LAK on r2SCAN geometries predicts that anatase TiO₂ (I41/amd) with W at 6.25% of the Ti positions and a dopant density of 1.8 × 10²¹ /cm³ (neutral dopants on a regular lattice, r2SCAN cell of the dopant-free crystal, SOC off) (remark: not checked against measurements) has a band center of the majority-spin W d impurity band in the conduction band relative to E_VBM of 3.20 eV, a lower edge of the majority-spin W d band in the conduction band relative to the VBM of 2.49 eV, an upper band edge of the majority-channel W d states in the conduction band relative to the VBM of 3.59 eV, a percent occupancy of the majority-spin W d resonant level in the conduction band of 60 % and a localisation on the W atom of the majority-spin W d band in the conduction band of 41 %.
TASK on r2SCAN geometries gives rutile GeO2 (P42/mnm) with W on 2.08% of the Ge sites (7.5×10²⁰ cm⁻³) (periodic array of neutral dopants, at the undoped r2SCAN lattice, site symmetry mmm, no spin-orbit coupling) (remark: not checked against measurements; another form is close in energy, and other methods may prefer it) a band center of the majority-spin W d impurity band in the conduction band relative to E_VBM of 3.92 eV, a lower edge of the majority-spin W d band in the conduction band relative to the VBM of 3.92 eV, an upper band edge of the majority-channel W d states in the conduction band relative to the VBM of 3.93 eV, a percent occupancy of the majority-spin W d resonant level in the conduction band of 0.0 % and a localisation on the W atom of the majority-spin W d band in the conduction band of 77 %.